* the reaction Ru(PhEt)(chd)* → Ru(cyclo[C(CHCH3)CHCHCHCHCH])(chd)* + H* on Ru(10-11), PhEt: ethylbenzene, chd: 1,3-cyclohexadiene: r²SCAN+rVV10//rev-vdW-DF2 (remark: this method puts whole depositions too far uphill) reaction energy with each species adsorbed separately -3.83 eV